[r2SCAN] VCo2Ru (Cmcm): V/N = 11.8 Å^3/atom
[r2SCAN] Zr2Fe3Pd (R-3m): bulk modulus B = 143 GPa